Computed values

Calculations on InBSb2 (P-4m2) (+3% uniaxial strain along [001]) with PET-OMat-S (machine-learned potential) yield an average volume per atom of 26.6 A^3/atom.